Calculations on Fe substituting for V in Ta2NbVN4 (P-6m2) (1 in 4) with DFT (PBEsol) (remark: doubtful: the moment doesn't fit the electron count, so bands are partly filled on this k-mesh) yield a net spin moment of the cell of 2.875 μB and a largest spin moment on one atom of 2.670 μB.
With DFT (PBEsol), we obtain for Bi₂MnMgS₄Cl₂ (C2/m, no. 12) (remark: not the ground state) a mean electron effective mass of 0.77 electron masses.